Simulation summary

Crystal, Symmetry, Functional, Remark, Magnetic moment [μB/atom]
Ga2TeS2, "Cc, monoclinic", r2SCAN, -, 0.00
Bi2Ge2S5, "P-3m1, trigonal", HSE06+D3, -, 0.00
SrCuScS3 (strontium copper scandium sulfide), "Cmcm, orthorhombic", r2SCAN, -, 0.00
Ta2Nb2C3 (tantalum niobium carbide), "R-3m, rhombohedral", r2SCAN, -, 0.00
HfZrAg2Ga2 intermetallic, "P-6m2, hexagonal", r2SCAN, -, 0.00
Na2W3O9 (sodium tungsten oxide), "P-3m1, trigonal", r2SCAN, -, 0.00
Al31BSb16P16, "C2, monoclinic", HSEsol, -, 0.00
Sn2Sb2Se5, "P-3m1, trigonal", r2SCAN+rVV10, -, 0.00
U2Ir3Al intermetallic, "R-3m, rhombohedral", r2SCAN, -, 0.59
Li2CaAg2 intermetallic, "P4/mmm, tetragonal", r2SCAN, -, 0.00
Au3F8 (gold fluoride), "P21/c, monoclinic", r2SCAN+rVV10, the magnetic order is undecided, 0.09
Gd2Te5 (gadolinium telluride), "Cmcm, orthorhombic", vdW-DF-cx, the magnetic order is undecided, 0.00
Zn16Al16O15N16S, "Cm, monoclinic", r2SCANh, -, 0.00
La2Ni2In, P4/mbm, r2SCAN, -, 0.00
Ag2MgGeTe4, "I-42m, tetragonal", r2SCAN, -, 0.00
Tc2Fe7, P-3m1, r2SCAN, the magnetic order is undecided, 1.90